Calculated properties

Ag5ZnSb (space group No. 123), Ni dopant on a Zn site, substituted fraction x = 1/4 by PBEsol → energy of substitution 0.92 eV
CdHgZn6Se8 (space group P-42m) by PBEsol0 → calculated largest eigenvalue gap in the neighborhood of the Fermi level 2.355 eV, calculated electronic gap between occupied and empty levels 2.355 eV